single interstitial Nb atom in a-Ta$_{40}$W$_{35}$Si$_{25}$, initially placed in the largest voids and relaxed, averaged over sites / DFT (r2SCAN) (remark: not checked against measurements; a learned potential made the glass; the glass settled further at some sites) / solution energy with bulk niobium as the reference state: 1.26 eV
cubic RuSi [Pm-3m], vanadium atom occupying a Si lattice site, Δμ$_i$ ≤ 0 and vacancy E$_f$ ≥ 0 as the only bounds on the rich limits, no limits from other compounds / DFT (r2SCAN) (remark: not checked against measurements; the lone guest isn't fully relaxed) / dissolution energy of V from bulk V (Ru-rich): 0.01 eV / dissolution energy of V from bulk V (Si-rich): 0.28 eV
cubic NiSi$_2$ [Fm-3m], Ag atom occupying a Si lattice site, Δμ$_i$ ≤ 0 and vacancy E$_f$ ≥ 0 as the only bounds on the rich limits, no limits from other compounds / optB86b-vdW on r2SCAN geometries (remark: not checked against measurements) / dissolution energy of Ag from bulk Ag (Ni-rich): -0.12 eV / dissolution energy of Ag from bulk Ag (Si-rich): 0.37 eV
cubic VC [Fm-3m], B bound to the C vacancy, B with 6 V neighbors, incl. vacancy formation, μ_B from α-B, μ_C from elemental C / RPBE on rescaled r2SCAN geometries (remark: not checked against measurements; run without spin, though r2SCAN would give the crystal moments) / E$_{sol}$ (no ZPE): 0.15 eV
tetragonal Ta$_4$N$_3$ [I4/mmm], Mo atom occupying a Ta lattice site, B1-derived structure with ordered vacancies, energetically preferred inequivalent site / PBEsol on r2SCAN geometries (remark: not checked against measurements) / Mo impurity formation energy, referenced to bulk Mo and bulk Ta: 0.97 eV
Mo3Al [Pm-3n], Cd on Mo's site, rich limits set by the pure elements or spontaneous vacancies, ignoring other compounds / optB86b-vdW on r2SCAN geometries (remark: not checked against measurements) / dissolution energy of Cd from bulk Cd (Mo-rich): 2.57 eV / dissolution energy of Cd from bulk Cd (Al-rich): 2.27 eV
single interstitial Ga atom in a-HfO$_2$, +2 charge state, Fermi level at the middle of the gap, averaged over supercells using the most stable site in each / HSE06 on r2SCAN geometries (remark: not checked against measurements; a learned potential made the glass; charge or spin leaves the guest in some cells) / insertion energy relative to an isolated Ga atom: -2.36 eV
single interstitial Fe atom in a-Al$_2$O$_3$, +3 charge state, Fermi level at the middle of the gap, averaged over supercells using the most stable site in each / DFT (r2SCAN) (remark: not checked against measurements; a learned potential made the glass; the glass settled further in some cells) / solution energy with bulk iron as the reference state: 2.64 eV / insertion energy relative to an isolated Fe atom: -1.98 eV
cubic ZrN [Fm-3m], Ir atom occupying a Zr lattice site / DFT (r2SCAN) (remark: not checked against measurements) / Ir impurity formation energy, referenced to bulk Ir and bulk Zr: 5.40 eV
hexagonal TaN [P-62m], Bi atom occupying a Ta lattice site, lowest-energy inequivalent site, rich limits bounded by the elemental phases or spontaneous vacancy formation, competing compounds not considered / optB86b-vdW on r2SCAN geometries (remark: not checked against measurements; may not be converged with the cell's size) / dissolution energy of Bi from bulk Bi (Ta-rich): 5.08 eV / dissolution energy of Bi from bulk Bi (N-rich): 2.40 eV
tetragonal Ru$_2$Al$_3$ [I4/mmm], Sn atom occupying a Ru lattice site, Δμ$_i$ ≤ 0 and vacancy E$_f$ ≥ 0 as the only bounds on the rich limits, no limits from other compounds / optB86b-vdW on r2SCAN geometries (remark: not checked against measurements) / dissolution energy of Sn from bulk Sn (Ru-rich): 2.71 eV / dissolution energy of Sn from bulk Sn (Al-rich): 1.04 eV
RuAl [Pm-3m], Ca on Ru's site, rich limits set by the pure elements or spontaneous vacancies, ignoring other compounds / PBEsol on r2SCAN geometries (remark: not checked against measurements) / dissolution energy of Ca from bulk Ca (Ru-rich): 2.37 eV / dissolution energy of Ca from bulk Ca (Al-rich): 1.11 eV